Crystal, Symmetry, Functional, Remark, Enthalpy of mixing ΔH_mix from the P-3m1 end members NiPtSb2 and PdPtSb2 [meV atom⁻¹]
nickel palladium platinum antimonide Ni2PdPt3Sb6, R-3, LDA (VWN), doubtful: it includes the strain energy of another functional's geometry, 9.627